formula, theory, result, measured
Si(110) (Fd-3m)/Si3Ge(112) (P-4m2) [diamond structure (110)] heterostructure, r²SCAN+rVV10 with HSE06 band edges, ΔEv (Si relative to Si3Ge) -0.281 eV; ΔEc (Si relative to Si3Ge) 0.00989 eV, "the interface of Si with Si0.75Ge0.25: conduction band offset = 0 eV (in size, film, strained, on unstrained Si (y = 0), error 60 meV, in situ x-ray photoemission); the interface of Si0.75Ge0.25 with Si: valence band offset = 0.13 eV (Si0.75Ge0.25's edge is the higher)"
TiO2(100) (P42/mnm)/GeSe(100) (Pnma) heterostructure, r²SCAN+rVV10 with HSE06 band edges, ΔEv (TiO2 relative to GeSe) -2.74 eV; ΔEc (TiO2 relative to GeSe) -0.700 eV, -
MgI2(0001) (P-3m1)/SrF2(111) (Fm-3m) heterostructure, r²SCAN+rVV10 with HSE06 band edges, ΔEv (MgI2 relative to SrF2) 2.67 eV; ΔEc (MgI2 relative to SrF2) -2.26 eV, -
"MoS2(0001) (P63/mmc)/Si(110) (Fd-3m) heterostructure, coincidence cell 3", r²SCAN+rVV10 with HSE06 band edges, ΔEv (MoS2 relative to Si) -0.158 eV; ΔEc (MoS2 relative to Si) 0.173 eV, -
R-3m CaCN2(01-12) on I-42d ZnGeP2(110), r²SCAN+rVV10 with HSE06 band edges, ΔEv (CaCN2 relative to ZnGeP2) -1.98 eV; ΔEc (CaCN2 relative to ZnGeP2) 1.01 eV, -
NiO(100) (Fm-3m)/Sr3P4(110) (Fdd2) heterostructure, r²SCAN+rVV10 with HSE06 band edges, ΔEv (NiO relative to Sr3P4) -1.53 eV; ΔEc (NiO relative to Sr3P4) 1.60 eV, -
CaF2(110) (Fm-3m)/AlN(11-20) (P63mc) heterostructure, r²SCAN+rVV10 with HSE06 band edges, ΔEv (CaF2 relative to AlN) -4.18 eV; ΔEc (CaF2 relative to AlN) -0.335 eV, -
F-43m ZnTe(110) on Pm-3m RbGeI3(110), r²SCAN+rVV10 with HSE06 band edges, ΔEv (ZnTe relative to RbGeI3) 0.0507 eV; ΔEc (ZnTe relative to RbGeI3) 1.73 eV, -